Task: estimate the rigid-ion Morse (force field) result for rhombohedral ordered Ba0.5Sr0.5ZrO3 (R3).
Answer: shear modulus (Hill average) 44.59 GPa, Young's modulus (Hill average) 117.6 GPa, highest zone-centre vibration of the computed cell 757.0 cm⁻¹, energy of mixing from SrZrO3 and BaZrO3 in the R-3 structure 2.926 meV/atom, Poisson's ratio (Hill average) 0.319 and longitudinal speed of sound in a polycrystal 5.687 km/s

Task: estimate the r²SCAN result for tetragonal barium copper arsenide BaCu2As2 (P4/mmm).
Answer: lowest optical phonon at the zone centre (negative if imaginary) 80.92 cm⁻¹, resistivity from phonons at 300 K (in the basal plane) 24.12 μΩ cm, resistivity from phonons at 300 K (along c) 32.84 μΩ cm, electron-phonon coupling constant λ 0.457 and electrons' mean free path at 300 K 6.955 nm

Q: What does LDA give for tetragonal intermetallic WRu (P4/nmm)?
A: The density of states within about 0.2 eV of the Fermi level is 1.018 states/eV per atom.

Task: estimate the N12 result for rhombohedral intermetallic Au3Sn2Pb (R32).
Answer: density of states within about 0.4 eV of the Fermi level 0.360 states/eV per atom

Q: What does r2SCAN-L give for tetragonal SnSi2Ge3 (I-4m2) (-2% uniaxial strain along [001])?
A: The volume is 23.5 Å³ per atom.

Task: estimate the r²SCAN result for tetragonal sodium silver sulfide NaAgS (P4/nmm).
Answer: lattice constant a 4.081 Å, lattice constant c 7.056 Å, density 4.605 g/cm³ and mean distance to the nearest neighbour 2.743 Å

Task: estimate the HSE06 result for rhombohedral sodium zirconium bismuth telluride NaZr2BiTe2 (R-3m) (at 4.5 GPa) (remark: without LO-TO splitting).
Answer: top optical phonon 216 cm⁻¹

Task: estimate the PET-OMAD-S (machine-learned potential) result for MgCuAl (Cmcm).
Answer: shear modulus (Hill average) 45.65 GPa, Young's modulus (Hill average) 113.3 GPa, Poisson's ratio (Hill average) 0.241, longitudinal speed of sound in a polycrystal 5.829 km/s, transverse speed of sound in a polycrystal 3.404 km/s and elastic Debye temperature 444.8 K

Q: What does r²SCAN give for ScIn2N3 (Immm)?
A: The volume is 12.3 Å³ per atom.

Q: What does r²SCAN give for orthorhombic intermetallic Sr2Cu (Pnnm) (on the lattice of Sr2Au)?
A: The mean distance to the nearest neighbour is 3.115 Å and the mean distance from the Cu site to its 6 nearest neighbours is 3.124 Å.

Task: estimate the PBEsol result for cadmium silicon phosphide chalcopyrite (-0.5% biaxial strain in the (001) plane).
Answer: lowest optical phonon at the zone centre (negative if imaginary) 63.49 cm⁻¹, mean lattice thermal conductivity at 300 K 12.77 W/(m K), lattice thermal conductivity across the c axis at 300 K 13.15 W/(m K), lattice thermal conductivity along the c axis at 300 K 12.01 W/(m K) and mean lattice thermal conductivity at 300 K with a single isotope of each element 13.16 W/(m K)
Experiment gives unstrained CdSiP2 (chalcopyrite, I-42d) a thermal conductivity of 13.6 W/(m K) (single crystal).

Q: What does HSE06 give for cubic cesium aluminum hydride (F-43m)?
A: The energy of formation is -0.24 eV per atom.
As measured, CsAlH4 (phase not stated) has a formation enthalpy of -165 kJ/mol, or -0.285 eV/atom (298 K).